Computed values

formula; symmetry; system; functional; remark; surface energy σ [J m⁻²]
(111)-oriented fluorite-type cobalt disilicide surface; Fm-3m, no. 225; 12.3-Å-thick slab; vdW-DF-cx; doubtful: it includes the strain energy of another functional's geometry; 1.86
(110)-oriented L21 AlAu₂Mn surface; -; 9.0-Å-thick slab; PET-OMat-S (machine-learned potential); -; 0.90
CoAg; P-6m2; (11-20) surface, 6.7 Å film; PET-OMat-S (machine-learned potential); -; 0.95
(11-20)-oriented C₂K₂Pt surface; P-3m1, no. 164; 7.8-Å-thick slab; r2SCAN; -; 0.44